Simulation summary

| crystal | symmetry | theory | computed G0W0+SOC direct band gap [eV] | computed energy difference between the lowest direct and fundamental quasiparticle gaps (G₀W₀ including spin–orbit coupling) [eV] |
|---|---|---|---|---|
| SnGaInZnN4 | No. 113 | G0W0 from r²SCAN (with r²SCAN's spin-orbit coupling added) | 1.19 | 0.00 |
| Ti2Au2AgLiO6 | No. 12 | G0W0 from r²SCAN (with r²SCAN's spin-orbit coupling added) | 2.15 | 0.08 |
| KYZnTe3 | Cmcm | G0W0 from r²SCAN (with r²SCAN's spin-orbit coupling added) | 2.47 | 0.02 |
| Cd2HgRb2Te4 | No. 23 | G0W0 from r²SCAN (with r²SCAN's spin-orbit coupling added) | 2.17 | 0.00 |
| CdLiTeCl | No. 24 | G0W0 from r²SCAN (with r²SCAN's spin-orbit coupling added) | 3.58 | 0.00 |
| AgC2O2 | No. 14 | G0W0 from r²SCAN (with r²SCAN's spin-orbit coupling added) | 3.32 | 0.16 |
| CdMgCa2As2Te | No. 160 | G0W0 from r²SCAN (with r²SCAN's spin-orbit coupling added) | 1.87 | 0.00 |
| CaO | Cmcm | G0W0 from r²SCAN | 5.62 | 0.00 |
| Pb2YTaO6 | C2/c | G0W0 from r²SCAN (with r²SCAN's spin-orbit coupling added) | 3.76 | 0.02 |
| Sr2K2Te3 | No. 166 | G0W0 from r²SCAN (with r²SCAN's spin-orbit coupling added) | 3.49 | 0.01 |
| ZnHg2MgSe4 | No. 121 | G0W0 from r²SCAN (with r²SCAN's spin-orbit coupling added) | 1.32 | 0.00 |
| Ta3Sb5O16 | No. 1 | G0W0 from r²SCAN (with r²SCAN's spin-orbit coupling added) | 4.54 | 0.16 |
| Y2O3 | No. 137 | G0W0 from r²SCAN (with r²SCAN's spin-orbit coupling added) | 5.12 | 0.00 |
| Zn3LaAs3 | No. 194 | G0W0 from r²SCAN (with r²SCAN's spin-orbit coupling added) | 1.10 | 0.57 |
| Sn3TiO8 | No. 25 | G0W0 from r²SCAN (with r²SCAN's spin-orbit coupling added) | 3.89 | 0.00 |
| ZnB3N3Te | No. 147 | G0W0 from r²SCAN (with r²SCAN's spin-orbit coupling added) | 1.95 | 0.00 |